Calculated properties

| formula | space group | case | method | remark | result |
|---|---|---|---|---|---|
| tetragonal Ti-Ru-Rh-Zn compound TiRuRhZn(110) | P4mm, #99 | 6.5 Å film | DFT-PBEsol | - | electron work function 4.8 eV |
| orthorhombic calcium iridium nickel antimonide Ca2IrNi4Sb3 | C222, #21 | Sb-site As (As_Sb) (4-fold site), 1 in 9 | GAM | doubtful: the cells may differ in a second way, such as a distortion that only some of them made, so their differences needn't come from the stated change | DOS near E_F (about ±0.4 eV) 0.832 states/eV per atom |